crystal, space group, case, method, lowest q = 0 optical phonon frequency ν_opt (minus sign if imaginary) [cm^-1]
Al3In4P6Sb, Cm, +4.5% shear strain between [001] and [010], DFT (r2SCAN), 55.61
HgSeTe4Zn4, Cm, -, Stillinger-Weber (force field), 41.59
Al5MoTi2, Pmmm, -, DFT-PBEsol, 154.7
BNaO2, Cmc2_1, -3% uniaxial strain along [010], hybrid DFT (HSE06), 58.65
AlCuTe4Zn2, I-42m, -, DFT-PBEsol, 55.76
NbRu3Ta, Cmcm, -, hybrid DFT (HSE06), 75.71
CaLa2NPt, P4/mmm, -, PET-MAD-S 1.6 (machine-learned potential), -54.79
Ca2F6Sr, P-31m, -, DFT (r2SCAN), 63.74
Ag2Cu3Al2, C2/m, -1% uniaxial strain along [001], PET-MAD-S 1.6 (machine-learned potential), 91.94
AlGa3In2N6, P3m1, -, GFN1-xTB (tight binding), 40.38
Cl2MnO2Sr2, I4/mmm, +1.6% uniaxial strain along [001], DFT-PBEsol, 84.08
Ti8Mo2CoNi, I4/mmm, -, PET-OMat-S (machine-learned potential), 18.00